First-principles data

1. NiGaO3, (001) film, about 9 Å thick ({0001} on the underlying hexagonal axes), with Al for the outermost Ga: r2SCAN ionisation energy 5.98 eV
2. tetragonal Ba5Bi2OSe (P4/mmm), Br_Se defect, 1 out of 4: HSE06 calculated widest DOS gap near the Fermi level EF 0.955 eV, calculated ε(lowest unoccupied) − ε(highest occupied) 0.000 eV
3. ScNiZn3 (Pm-3m): optB86b-vdW electronic density of states near the Fermi level (within about 0.4 eV) 0.571 states/eV per atom
4. triclinic Hf9Zr3N5F (P1), distant dopant pair: PBEsol electronic density of states near the Fermi level (within about 0.4 eV) 0.615 states/eV per atom
5. tetragonal BaPt4B4 (I4/m): PBEsol lowest zone-center optical phonon frequency (negative if imaginary) 78.43 cm^-1
6. tetragonal Cd6SSe2Te3 (P-4m2), v_Se^{0} defect, 24-atom supercell, referenced to the pure elements: AM05 (remark: doubtful: it includes the strain energy of another functional's geometry) formation enthalpy 2.43 eV
7. MgScAu2 (P63/mmc): r2SCAN+SOC electronic density of states near the Fermi level (within about 0.4 eV) 0.510 states/eV per atom
8. Nb5Se4 (I4/m): PBEsol electronic density of states near the Fermi level (within about 0.4 eV) 0.544 states/eV per atom